DFT results

When Rh(C2H4)2Cp adsorbed on Rh(111) is calculated with RPBE//rev-vdW-DF2 (remark: the same calculation in rev-vdW-DF2 missed its lab check), the formation energy (against Rh(C2H4)2Cp(g)) is 0.27 eV and the formation energy, ΔE_form, using solid Rh, CH4 gas and H2 gas as references is 11.62 eV.